Calculated properties

Task: estimate the DFT (r2SCAN) result for Hf impurity at the Sigma 3 (111) symmetric tilt boundary about [1-10] in bcc Mo (solute at the Mo site with the most free volume, 1 atom per 0.69 nm²) (remark: this method missed its lab check).
Answer: segregation energy relative to a substitutional site in bulk Mo (negative = favorable segregation) -0.35 eV